{"formula": "amorphous In-Ga-Zn-O (In:Ga:Zn = 2:1:2)", "case": "O atom (bonded to 3 In and 1 Zn; 3.12 Å from the defect) at two interstitial H from a split H2 (charge 0; as one H on metal and a hydroxyl; the metals nearest to either H are In at 1.9 Å, Zn at 2.4 Å, Zn at 2.4 Å, Zn at 2.5 Å and Zn at 2.5 Å)", "xc": "DFT-r2SCAN", "remark": "not checked against measurements; a learned potential made the glass; with the core hole its sign may differ", "initial-state oxygen 1s core-electron binding energy minus its mean value in the film without defects [eV]": 0.17, "defect-induced initial-state shift in the O 1s binding energy of the same atom [eV]": 0.05}
{"formula": "XeF2 adsorbed at the bare (110) facet of In0.5Ga0.5As", "case": "coverage 0.69 per nm², reacted: split into Xe (unbound), F (on Ga) and F (on As), 2 Xe-F bonds opened", "xc": "r²SCAN+rVV10", "remark": "this method missed its lab check; the alloy is an ordered stand-in; other products may be lower", "energy of reactive adsorption from the gas phase, negative for exothermic adsorption [eV]": -5.05}
{"formula": "bare (0001) face of beta-Si3N4", "case": "C atom (bonded to 3 C) of intact adsorbed Ru(EtCp)2, coverage 0.67 per nm²", "xc": "r²SCAN ΔSCF on r²SCAN+rVV10 geometries", "remark": "not checked against measurements; the surface is metastable, as it has a lower form; partly dissociated, with a bond stretched by over 18%; less sure, as electrons probably drifted into a level that the hole pulls down", "core-level C 1s binding-energy shift (relative to C bonded to 3 C and Ru in gaseous Ru(EtCp)2) [eV]": 0.20, "final-state (screening) part of the C 1s shift (relative to C bonded to 3 C and Ru in gaseous Ru(EtCp)2) [eV]": -1.79}
{"formula": "[Sn(C6H4O2)(OH)3(H2O)]⁻ in aqueous solution", "case": "octahedral, singlet, ligand bound by 2 phenolic O; ligand, in any protonation state: catecholate", "xc": "B3LYP-D4/C-PCM with 12 explicit outer waters", "mean Sn–O(phenolic) bond length [angstrom]": 2.095, "mean Sn–O(hydroxido) bond length [angstrom]": 2.057, "mean Sn–O(water) bond distance [angstrom]": 2.207, "nHB donated to outer-shell waters": 4, "number of hydrogen bonds donated to the solute by outer-shell water molecules": 8}